Computed values

With r²SCAN with HSE06 band edges, we obtain for B on N's site in ScAl7N8 (Cm) (an ordered alloy, on the 2a site with 4 Al neighbours at a mean 1.94 Å, with the pure elements as reservoirs) (remark: not checked against measurements) a formation energy ΔE$_f$ with the Fermi level at the center of the bandgap of 6.59 eV and a lowest-formation-energy charge state at midgap of 0.00 e. Calculations on the reaction C6H5S* + H2O → PhSH + OH* at a full inhibitor layer of benzenethiol (bound by PhSH + OH* → C6H5S* + H2O; 4.2 per nm²) on a-HfO$_2$ with an OH site density of 6.7 sites/nm² (1.19 nm² slab cell, gas phase at 10 Pa) with transition-state theory on rev-vdW-DF2//r²SCAN+rVV10 (remark: r2SCAN+rVV10 missed its lab check on layers' densities and losses; one patch of a glass that a learned potential made; with estimated vibrations) yield an Arrhenius desorption energy E$_{des}$ of the gaseous product, T = 250 °C of 0.63 eV and a log10 of the desorption rate constant of the gaseous product in s⁻¹ at 250 °C of 10.8. With r²SCAN+SOC + Boltzmann transport, we obtain for Os$_2$Al$_3$ (I4/mmm) (remark: the same calculation in r2SCAN missed its lab check) a phonon-limited electrical resistivity along a at 673 K of 38.9 μΩ·cm, a ρ$_c$(673 K), phonon-limited of 159 μΩ·cm and a direction-averaged phonon-limited resistivity at 673 K of 52.1 μΩ·cm. With r²SCAN + Boltzmann transport with a constant relaxation time, we obtain for LaIn$_3$ (Pm-3m) (r²SCAN geometry) (remark: this method missed its lab check on Hall coefficients for a constant mean free path; the mean Hall coefficient's sign depends on the scattering that is assumed) an ordinary Hall coefficient R$_0$ in the weak-field limit at 295 K (negative for electron-like carriers) of -3.28 ×10⁻¹⁰ m³/C. With LAK on r²SCAN geometries, we obtain for an O atom (bonded to 1 In and 2 Ga at 1.89 to 2.08 Å) in InGaZnO$_4$ in the amorphous phase (quenched sample no. 2, free of defects) (remark: such values missed their lab check; a learned potential made the glass) a ¹⁷O quadrupole coupling constant (C_Q) of 4.85 MHz. Calculations on gaseous NiBr (name: nickel monobromide) with B2GP-PLYP-D3(BJ)//ωB97X-D3(BJ) (remark: not checked against measurements) yield a vertical ionisation energy (VIE) of 9.57 eV. Calculations on the gas-phase dissociative electron attachment e⁻ + Te(iPr)2 → Te(iPr) + iPr⁻ with CCSD(T)//ωB97X-D3(BJ) (remark: not checked against measurements; a structure keeps a stray imaginary mode) yield a thermodynamic energy threshold E$_{thr}$ at 0 K of 2.32 eV. With HSE06 ΔSCF on r²SCAN geometries, we obtain for the complex formed by Na substituting for Zn and a vacancy on the O sublattice ($\mathrm{Na_{Zn}}$–$\mathrm{V_{O}}$) in wurtzite zinc monoxide (charge -1, atom: Zn with 3 O at 2.01 to 2.03 Å and 2 Zn at 2.72 to 2.73 Å, 1.7 Å from the defect) (remark: such values missed their lab check, which had only other elements) a ΔBE(Zn 2p) vs. defect-free bulk of -0.11 eV. Calculations on the complex formed by C substituting for Si and Mg substituting for Si ($\mathrm{C_{Si}}$–$\mathrm{Mg_{Si}}$) in β-trisilicon tetranitride (charge 0, atom: C with 3 N at 1.32 to 1.42 Å, part of the defect) with DFT (r2SCAN) yield a ground-state Bader charge of C of 1.64 e. With r²SCAN+rVV10, we obtain for a neutral B atom on C's site in 4H-polytype SiC(000-1) covered by H (cell cross-section 0.98 nm² parallel to the surface) (remark: this method missed its lab check) a segregation energy from the fifth atomic layer to the top atomic layer (negative if favourable) of -0.32 eV, a segregation energy, E(atomic layer 3) − E(atomic layer 5) of -0.03 eV and a segregation energy from the fifth atomic layer to the top atomic layer, with that site's H gone to the gas as ½ H2 (negative if favourable) of 0.74 eV. With rev-vdW-DF2//r²SCAN+rVV10, we obtain for the reaction [C2H3O2]* + MoCl5 → Cl* + [C2H3O2]MoCl4* at a full inhibitor layer of acetic acid (bound by AcOH + OH* → C2H3O2* + H2O; 4.5 per nm²) on hydroxylated m-ZrO$_2$(-111) with 4.5 bridging OH/nm² (cell footprint 1.33 nm²) (remark: not checked against measurements; an unconfirmed saddle; other bonds change too) a transition-state energy relative to the separated reactants of 0.18 eV and an activation energy from the adsorbed state of 0.79 eV. Calculations on interstitial Tc in diamond cubic Si (Fd-3m) (charge -1, spin 1, about Td symmetry, nucleus: Si with 4 Si at 2.35 to 2.36 Å, 5.93 Å from the atom with the most spin, mean of 12 alike) with DD-PBE0 on HSE06 geometries (remark: sensitive to the k-mesh; the isotropic part lacks core polarization) yield an isotropic HFCC of ²⁹Si of -6.26 MHz and an anisotropic HF interaction constant b for ²⁹Si (defined by A∥ = a + 2b) of -0.35 MHz. With transition-state theory on r²SCAN+rVV10, we obtain for benzoic acid adsorbed on methylated amorphous SiO$_2$ as a model for SiOCH, with 2.8 Si–CH$_3$ nm⁻² and 1.4 OH nm⁻² (cell footprint 1.45 nm²) (remark: not checked against measurements; one patch of a glass that a learned potential made; the slab may have a lower form) an Arrhenius activation energy of molecular desorption at 250 °C of 0.79 eV, a log10(A$_{des}$ / s⁻¹) for molecular desorption at 250 °C of 18.0, a log10 of the first-order rate constant for molecular desorption in s⁻¹ at 150 °C of 8.6, a log10 of the first-order rate constant for molecular desorption in s⁻¹ at 250 °C of 10.4, a log10 of the first-order rate constant for molecular desorption in s⁻¹ at 350 °C of 11.6 and a log10 of the first-order rate constant for molecular desorption in s⁻¹ at 450 °C of 12.5. With RPBE ΔSCF on r²SCAN+rVV10 geometries, we obtain for an F atom (in CHF2; bonded to C; one of 2 alike) of reacted CF2 (turned into CHF2 (with H from the slab, on Ru)) on Ru(0001) with one fcc-bound H atom per top-layer Ru atom (surface concentration Γ = 0.99 nm⁻²) (remark: its lab check passed, but had no case like this; other products may be lower) a F 1s core-level binding energy relative to E$_F$ (calibrated against one experimental peak) of 685.64 eV. Calculations on gaseous SiH2(NCMe) (name: (acetonitrile)dihydridosilicon) with B2GP-PLYP-D3(BJ)//ωB97X-D3(BJ) (remark: not checked against measurements) yield a vertical ionisation energy (VIE) of 7.21 eV, an IP_ad of 6.62 eV, an AEA (anion consists of loosely bound fragments) of 0.58 eV and a vertical detachment energy (VDE) of the anion as a loosely bound fragment complex of 1.49 eV. Calculations on a free-standing 1.11 nm thick (100) film of IrSi (Pnma) (12 atomic layers, both faces Si-terminated and cut 1.00 Å above the next Ir layer) with DFT (r2SCAN) yield a relaxed interlayer distance between layers 1 and 2 from the top of 0.845 angstrom, a relaxed interlayer distance between layers 2 and 3 from the top of 0.968 angstrom and a relaxed interlayer distance between layers 3 and 4 from the top of 0.772 angstrom.